Crystal; Symmetry; System; Theory; Remark; Result
(11-20)-oriented Ta₄AuC₂As surface; P-6m2; 4.8 Å film; DFT-HSE06; -; theoretical band gap 0.00 eV
scheelite-type YVO4; I41/a; -; AM05; doubtful: it includes the strain energy of another functional's geometry; energy of formation -3.06 eV/atom
Rh4Co5; I4/mmm; (110) surface, 10.8 Å film; HISS; doubtful: it includes the strain energy of another functional's geometry; surface energy 1.57 J/m2
B8P2As2Bi3Sb; Pm; -; mBEEF; doubtful: it includes the strain energy of another functional's geometry; energy of mixing from B4PAsSb2 and B4PAsBi2 in the R3m structure 0.936 meV/atom
NbFe₂Pd; P4/mmm; -; DFT-r2SCAN; -; "lattice constant a 3.853 Å; lattice constant c 3.723 Å"
gadolinium niobate (GdNbO₄); C2/c; N-for-O substitution (N(O)) (3-fold site), 1 in 16; r2SCAN50; doubtful: the run may have ended in a false, metastable or unconverged electronic or spin state; net spin moment of the cell 29 μB
Ir₂Ni; -; (001) film, about 12 Å thick ({110} on the underlying cubic axes), with Rh for the outermost Ir; rev-vdW-DF2; -; density of states within about 0.2 eV of the Fermi level 1.513 states/eV per atom
Zn₂SnSeS₃; Cm; -; SOGGA11; -; "reflectance at 589 nm 20.67 %; refractive index at 589 nm 2.656; extinction coefficient at 589 nm 0.162; refractive index at 193 nm 2.227; extinction coefficient at 193 nm 1.332"
(100)-oriented Mg₂Pd₅Al surface; Pbam; 8.1 Å film; DFT-HSE06; -; work function 4.06 eV
Fe₆Al₂B; P-62m; neutral Fe-on-Al antisite (Fe(Al)), 27-atom cell, from the pure elements; DFT-HSE06; doubtful: it includes the strain energy of another functional's geometry; defect formation energy 0.74 eV
Y₂TaNbSi₂; P-4m2; neutral Y-site vacancy (V(Y)), 24-atom cell; HSE12; -; density of states within about 0.4 eV of the Fermi level 0.400 states/eV per atom
Zr₂CrTi₃; P6₃/mmc; -; DFT-PBEsol; -; energy of formation 0.06 eV/atom